DFT results

At the hybrid DFT (HSE06) level, aluminum-site molybdenum in corundum (Al2O3) (charge +2, spin 1/2, about C1 symmetry, nucleus: Al with 6 O at 1.85 to 1.98 Å, 3.57 Å from the atom with the most spin) (remark: the isotropic part lacks core polarization) shows a ²⁷Al principal hyperfine constant A_ii (smallest in magnitude) of 6.55 MHz, an aluminum-27 A-tensor principal value ranked second by magnitude of 6.68 MHz and a ²⁷Al principal hyperfine constant A_ii (largest in magnitude) of 9.64 MHz.
According to hybrid DFT (HSE06), an interstitial hydrogen atom neighboring aluminum-site boron in wurtzite AlN (charge 0, spin 1/2, about Cs symmetry, nucleus: Al with 4 N at 1.87 to 1.90 Å, 4.78 Å from the atom with the most spin, mean of 2 alike) (remark: this charge is never the stable one; the isotropic part lacks core polarization) has a ²⁷Al principal hyperfine constant A_ii (smallest in magnitude) of 13.3 MHz, an aluminum-27 A-tensor principal value ranked second by magnitude of 13.3 MHz and a ²⁷Al principal hyperfine constant A_ii (largest in magnitude) of 15.7 MHz.